Simulation summary

bilayer with MoSSe on top of HfSeS by r²SCAN+rVV10 -> binding energy 15.5 meV/Å², spacing 3.47 Å, interface dipole -0.0354 eV
YOBr on HfS2 by r²SCAN+rVV10 -> binding energy 11.8 meV/Å², spacing 3.42 Å, interface dipole -0.0758 eV
bilayer with In2Se3-tet on top of arsenene by r²SCAN+rVV10 -> binding energy 11.8 meV/Å², spacing 3.62 Å, interface dipole 0.00360 eV
bilayer with ZrSe3 on top of Cu2WS4 by r²SCAN+rVV10 -> binding energy 13.3 meV/Å², spacing 3.39 Å, interface dipole -0.0705 eV
bilayer with MoSe2 on top of PbI2 by r²SCAN+rVV10 -> binding energy 11.8 meV/Å², spacing 3.66 Å, interface dipole 0.0603 eV
BiTeI on WSe2 by r²SCAN+rVV10 -> binding energy 13.4 meV/Å², spacing 3.62 Å, interface dipole 0.0175 eV
bilayer with InOBr on top of WS2 by r²SCAN+rVV10 -> binding energy 12.8 meV/Å², spacing 3.43 Å, interface dipole -0.00475 eV
bilayer with WSe2 on top of ZrS3 by r²SCAN+rVV10 -> binding energy 17.3 meV/Å², spacing 3.47 Å, interface dipole -0.0108 eV
bilayer with BN on top of BiClTe by r²SCAN+rVV10 -> binding energy 13.2 meV/Å², spacing 3.62 Å, interface dipole -0.161 eV
bilayer with InSe on top of MoTe2 by r²SCAN+rVV10 -> binding energy 14.1 meV/Å², spacing 3.73 Å, interface dipole 0.0853 eV
bilayer with MgCl2 on top of Bi2Te2Se by r²SCAN+rVV10 -> binding energy 9.94 meV/Å², spacing 3.58 Å, interface dipole -0.108 eV
bilayer with Sb2Te3 on top of PtO2 by r²SCAN+rVV10 -> binding energy 17.4 meV/Å², spacing 3.01 Å
bilayer with WTeS on top of Mo0.75W0.25S2 by r²SCAN+rVV10 -> binding energy 17.9 meV/Å², spacing 3.37 Å, interface dipole 0.0210 eV
CH on MoO3 by r²SCAN+rVV10 (remark: unreliable, as it has next to no gap) -> binding energy 17.3 meV/Å², spacing 2.24 Å
bilayer with PtO2 on top of phosphorene by r²SCAN+rVV10 -> binding energy 18.6 meV/Å², spacing 3.01 Å, interface dipole 0.314 eV
bilayer with GaS on top of WTe2 by r²SCAN+rVV10 -> binding energy 14.6 meV/Å², spacing 3.73 Å, interface dipole -0.0128 eV
bilayer with BiTeCl on top of Bi2Te2Se by r²SCAN+rVV10 -> binding energy 10.6 meV/Å², spacing 3.45 Å, interface dipole 0.0224 eV
CdI2 on HfS3 by r²SCAN+rVV10 -> binding energy 12.6 meV/Å², spacing 3.60 Å, interface dipole 0.000644 eV
PtSTe on GeS by r²SCAN+rVV10 -> binding energy 18.5 meV/Å², spacing 3.41 Å, interface dipole -0.0899 eV
bilayer with HfNI on top of Bi2Te3 by r²SCAN+rVV10 -> binding energy 14.1 meV/Å², spacing 3.74 Å, interface dipole -0.107 eV
phosphorene on ZrS3 by r²SCAN+rVV10 -> binding energy 17.1 meV/Å², spacing 3.45 Å, interface dipole 0.0987 eV
bilayer with MoSeTe on top of PdS2 by r²SCAN+rVV10 -> binding energy 16.9 meV/Å², spacing 3.49 Å, interface dipole -0.0682 eV
LaOI on BiITe by r²SCAN+rVV10 -> binding energy 10.2 meV/Å², spacing 3.80 Å, interface dipole -0.0682 eV
bilayer with ZnPS3 on top of GeS by r²SCAN+rVV10 -> binding energy 15.8 meV/Å², spacing 3.38 Å, interface dipole -0.0974 eV